Simulation summary

InGaZnO4 (amorphous), O atom (bonded to 2 In and 1 Ga; 3.06 Å from the defect) at interstitial H (charge +1; as a hydroxyl; nearest metals In at 2.4 Å, In at 2.6 Å, Ga at 2.9 Å, In at 3.0 Å and Ga at 3.1 Å) by LAK on r2SCAN geometries (remark: such values missed their lab check; a learned potential made the glass) -> C_Q (e²qQ/h) of ¹⁷O -3.71 MHz